First-principles data

| crystal | space group | system | functional | remark | result |
|---|---|---|---|---|---|
| Mg2Cd2P2BrCl | No. 5 | - | DFT (PBE) | - | minimum distance from Cl to its nearest neighbors 2.442 Å; distance from chlorine to the furthest atom in its first coordination sphere 2.442 Å |
| FeZnAsCl | No. 8 | - | PBE+D3(BJ) | - | minimum distance from Cl to its nearest neighbors 2.421 Å; distance from chlorine to the furthest atom in its first coordination sphere 2.730 Å |
| Li5AgCl6 (lithium silver chloride) | No. 12 | - | DFT-LDA | - | minimum distance from Cl to its nearest neighbors 2.467 Å; distance from chlorine to the furthest atom in its first coordination sphere 2.652 Å |
| MnCl2 (manganese chloride) | No. 12 | - | rVV10 | - | minimum distance from Cl to its nearest neighbors 2.548 Å; distance from chlorine to the furthest atom in its first coordination sphere 2.554 Å |
| NbCl4 (niobium chloride) | No. 12 | - | PBE+D3(BJ) | - | minimum distance from Cl to its nearest neighbors 2.308 Å; distance from chlorine to the furthest atom in its first coordination sphere 2.532 Å |
| VCl2 (vanadium chloride) | No. 12 | - | PBE+D3(BJ) | - | minimum distance from Cl to its nearest neighbors 2.447 Å; distance from chlorine to the furthest atom in its first coordination sphere 2.458 Å |
| Hg2BiCl (mercury bismuth chloride) | No. 160 | pressure: 1.5 GPa | DFT (PBE) | doubtful | minimum distance from Cl to its nearest neighbors 3.004 Å |
| Ag2H2PCl | Pm | - | PBE+D3(BJ) | - | minimum distance from Cl to its nearest neighbors 1.405 Å; distance from chlorine to the furthest atom in its first coordination sphere 1.405 Å |
| In4N3Cl3 | No. 8 | - | DFT (PBEsol) | - | minimum distance from Cl to its nearest neighbors 2.423 Å; distance from chlorine to the furthest atom in its first coordination sphere 2.813 Å |
| K2ReF4Cl2 | No. 123 | pressure: 1.5 GPa | DFT (PBE) | doubtful | minimum distance from Cl to its nearest neighbors 2.992 Å; distance from chlorine to the furthest atom in its first coordination sphere 2.999 Å |
| HfZrCl8 | P2 | - | PBE+D3(BJ) | - | minimum distance from Cl to its nearest neighbors 2.310 Å; distance from chlorine to the furthest atom in its first coordination sphere 2.679 Å |
| PbSiCl6 | No. 5 | - | PBE+D3(BJ) | - | minimum distance from Cl to its nearest neighbors 2.212 Å; distance from chlorine to the furthest atom in its first coordination sphere 2.255 Å |